{"compound": "amorphous-phase InGaZnO4", "system": "O atom (of those within 4 Å) whose 1s level changes most at an O vacancy (charge 0)", "method": "r2SCAN with a full core hole", "remark": "such values missed their lab check; a learned potential made the glass; some sites may ionize in a larger cell; some sites include a lasting rearrangement of the glass", "5-site average of the K-shell photoabsorption threshold E_th of O in a coordination environment of 1 In, 1 Ga and 2 Zn (0.25 Mb crossing, 1 eV smearing, calibrated to the experimental ZnO peak position) [eV]": 532.07, "mean O K-edge onset energy of the 4 sites coordinated by 1 In and 3 Zn (at a cross section of 0.25 Mb, 1 eV broadening, aligned to the experimental ZnO peak) [eV]": 531.65, "spectral center of mass of the oxygen K-edge XAS within 528–548 eV, after 1 eV broadening and alignment to the measured ZnO peak, mean over 64 sites [eV]": 538.51, "O K-edge XANES centroid energy (min. of 64 sites, range 528–548 eV, broadening 1 eV, calibrated to the expt. ZnO peak) [eV]": 537.88, "center of gravity of the O K-edge absorption spectrum between 528 and 548 eV (broadened by 1 eV, calibrated against the measured peak of ZnO, highest of 64 sites) [eV]": 538.84, "site-to-site variation (1σ) in the O K-edge XAS centroid energy across 64 sites [eV]": 0.21}